Simulation summary

With PBEsol, we obtain for a neutral O vacancy (site 2 of 3) in triclinic V₂HfSrO₈ (P1̄, triclinic) (relative to the pure elements, supercell of 36 atoms) a defect formation energy of 5.11 eV.
Calculations on the tetragonal Pd₈Cr(1 0 0) surface (I4/mmm, tetragonal) (8.2 Å slab) with r2SCAN (remark: not the ground state) yield a surface energy of 1.85 J/m².
With PBEsol, we obtain for the trigonal AlGaNP(112̄0) surface (P3m1, trigonal) (5.2 Å slab) a theoretical band gap of 1.01 eV.
With vdW-DF2, we obtain for substitutional Au on the Cd site (site 1 of 5) in triclinic ZnCd₅Se₆ (P1, triclinic) (1 of 10 replaced) a theoretical maximum gap around the Fermi energy of 0.289 eV and a theoretical ε(lowest unoccupied) − ε(highest occupied) of 0.000 eV.
With r2SCAN, we obtain for Mn2Co3Ge (Cmmm) an electronic DOS in a window of about ±0.4 eV centered on the Fermi energy of 0.649 states/eV per atom, a spin polarization around the Fermi energy of 25.97 % and a largest local magnetic moment (spin contribution) of 3.385 μB.
With r2SCAN, we obtain for orthorhombic Co₁₀VTa₅ (Immm, orthorhombic) (remark: doubtful: it relaxed to a cell whose proportions differ from the given one's by over 8%) an electronic DOS in a window of about ±0.4 eV centered on the Fermi energy of 0.562 states/eV per atom, a spin polarization around the Fermi energy of 38.27 % and a largest local magnetic moment (spin contribution) of 1.629 μB.
Calculations on a freestanding sheet of monoclinic RhBiBr₆ (C2, monoclinic) (2-layer stack) with HSE06+D3 yield an energy of cleavage of 0.14 J/m².
Calculations on a neutral O vacancy in α-NiK₃O₂ (24-site supercell) with M05-2X yield a theoretical maximum gap around the Fermi energy of 3.586 eV, a theoretical ε(lowest unoccupied) − ε(highest occupied) of 3.586 eV, a net spin magnetisation per cell of 4 μB and a largest local magnetic moment (spin contribution) of 1.044 μB.
With r2SCAN, we obtain for orthorhombic GaMg₃ (Pmmn, orthorhombic) (remark: doubtful) an electronic DOS in a window of about ±0.4 eV centered on the Fermi energy of 0.362 states/eV per atom.
Calculations on monoclinic CuAgCo (C2/m, monoclinic) with r2SCAN yield a unit-cell parameter a of 8.616 angstrom, a b of 2.689 angstrom, a length of lattice vector c of 7.509 angstrom, a density of 9.552 g/cm3, an average nearest-neighbor distance of 2.506 angstrom and a conventional unit cell angle β of 113.0 deg.
With HSE06, we obtain for the tetragonal SnCd₂GeAs₄(1 0 0) surface (I4̄, tetragonal) (9.0 Å slab) a CBM depth below vacuum of 4.06 eV.
Calculations on a neutral As vacancy (site 2 of 2) in trigonal Al₃PAsSb (P3m1, trigonal) (relative to the pure elements, supercell of 48 atoms) with BEEF-vdW (remark: doubtful) yield a defect formation energy of 3.50 eV.
In the lab, undoped CdSiAs2 (chalcopyrite, I-42d) shows a band gap of 1.55 eV. Calculations on substitutional Pd on the Cd site in chalcopyrite CdSiAs₂ (1 of 10 replaced) with PBEsol yield a theoretical maximum gap around the Fermi energy of 0.255 eV and a theoretical ε(lowest unoccupied) − ε(highest occupied) of 0.255 eV.
Calculations on the tetragonal Cr₂ReO₆(1 0 0) surface (P4₂/mnm, tetragonal) (4.5 Å slab) with r2SCAN yield a work function φ of 5.40 eV.
Calculations on Zr5Pb3 (P63/mcm) with HSE06 yield an electronic DOS in a window of about ±0.4 eV centered on the Fermi energy of 0.442 states/eV per atom.
With r2SCAN, we obtain for hexagonal MoHf₅N₆ (P6̄m2, hexagonal) a unit-cell parameter a of 3.100 angstrom and a length of lattice vector c of 16.34 angstrom.